| crystal | system | functional | remark | result |
|---|---|---|---|---|
| gas-phase reaction Si(OtBu)4 + HF → SiF(OtBu)3 + tBuOH | - | ωB97M-V//PBE0-D3(BJ) | not checked against measurements; the barrier from the reactants' complex may be much higher | activation enthalpy at 298 K (one step, from separated reactants) 74.2 kJ/mol; Gibbs energy of activation at 298 K and 1 bar (one step, from separated reactants) 118 kJ/mol; Gibbs energy of activation at 500 K and 1 bar (one step, from separated reactants) 148 kJ/mol; Gibbs energy of activation at 700 K and 1 bar (one step, from separated reactants) 178 kJ/mol |
| hexagonal wurtzite AlN with a cation-site Zn fraction of 8.33% and an anion-site O fraction of 8.33% | zero stress, one Al44Zn4N44O4 special quasirandom structure (SQS) | r2SCAN+rVV10 | - | mean Born effective charge of Al (perpendicular to c) 2.54 e; mean Born effective charge of Al (along c) 2.69 e; mean Born effective charge of Zn (perpendicular to c) 1.80 e; mean Born effective charge of Zn (along c) 1.98 e; mean Born effective charge of N (perpendicular to c) -2.50 e; mean Born effective charge of N (along c) -2.65 e |
| the aqueous cleavage of the Sn-O bond of Sn(CH3)(OH)2-OSn(OH)2CH3 (a cluster model of a tin-oxo resist) by oxalic acid | 3 further explicit waters, etchant at 1 mol/L, an alternative to the lowest path found, a path on which the metal first binds the new group | r2SCAN-D4/SMD//B3LYP-D4 | this method missed its lab check; rough, as a constrained structure stands in for a saddle; the metal has fewer neighbors than in many solids, so may react far more easily than its film; the metal may hold too few waters; ωB97M-V's barriers on metals are below measured ones; forms with a further bridge, which can be much lower, were left out | Gibbs energy barrier at 25 °C (largest rise from the reactants or any minimum reached first) 31.4 kJ/mol |
| amorphous indium gallium oxide with an atomic In:Ga ratio of 1:1 | O atom (bonded to 3 Ga; 3.28 Å from the defect) at interstitial H (charge -1; as a hydroxyl; nearest metals In at 2.4 Å, Ga at 2.5 Å, In at 2.5 Å, In at 2.7 Å and Ga at 3.0 Å) | LAK on r2SCAN geometries | such values missed their lab check; a learned potential made the glass; metals trap two of the electrons, and in HSE06 such forms are almost never as stable as charge +1; includes a lasting rearrangement of the glass | quadrupole coupling C_Q of ¹⁷O 5.06 MHz |
| bare Pt(111) | one impact of a neutral 14.3 eV Xe atom, incident at 45° from the normal, on a line that passes 1.84 Å from Pt at the top and 1.91 Å from Pt at the top, slab at 0 K, depths below the host's highest atom, negative above it | r2SCAN molecular dynamics | one trajectory, not a mean | kinetic energy of the slab (at 90.2 fs) 1.09 eV; kinetic energy of the slab (at 108.2 fs) 2.47 eV; kinetic energy of the slab (at 116.3 fs) 3.29 eV; kinetic energy of the slab (at 129.3 fs) 4.41 eV; kinetic energy of the slab (at 170.5 fs) 3.32 eV; kinetic energy of the slab (at 210.8 fs) 2.18 eV |
| Si-CH3-terminated amorphous SiO2 (4.1 groups per nm²) | reaction Ru(tmm)(CO)3 → RuC7H6O3(CH3)* (in which the surface's Si-C bond parts, with what it took from the surface in brackets; Ru(tmm)(CO)3 = tricarbonyl(trimethylenemethane)ruthenium), supercell area 1.45 nm², p_gas = 10 Pa | transition-state theory on rev-vdW-DF2//r2SCAN+rVV10 | this method missed its lab check on sticking probabilities; may include the release of crowding strain; one patch of a glass that a learned potential made; the saddle may be that of another motion; the slab may have a lower form; with estimated vibrations | log10 of the net rate per site in s⁻¹, ignoring competing reactions (150 °C) -33.5; log10 of the net rate per site in s⁻¹, ignoring competing reactions (250 °C) -26.7; log10 of the net rate per site in s⁻¹, ignoring competing reactions (350 °C) -22.1; log10 of the net rate per site in s⁻¹, ignoring competing reactions (450 °C) -18.7 |
| the first transition state in the aqueous cleavage of the Ge-Ge bond of GeH(SiH3)2-GeH3 (a cluster model of SiGe) by water | 3 further explicit waters, in pure water, direct path with no adduct; at this point: Ge-O forms and Ge-Ge breaks | B3LYP-D4/C-PCM | - | Ge-Ge distance (bond to the leaving group) 3.049 Å; magnitude of the imaginary frequency 89 cm-1; Ge-O distance (forming bond) 2.015 Å; angle between the forming bond and the bond to the leaving group 77 degrees |
| β-Si3N4(0001) (NH2: 6.0 nm⁻², NH: 6.0 nm⁻²) | band of the antisymmetric N-H stretch of weakly hydrogen-bonded NH2 bonded to Si (7 modes per cell) at the reacting site before the step N-H* + MoF6 → N-MoF5* + HF, supercell cross-section 1.5 nm² | rev-vdW-DF2 | - | mean length of the stretching bonds 1.021 Å |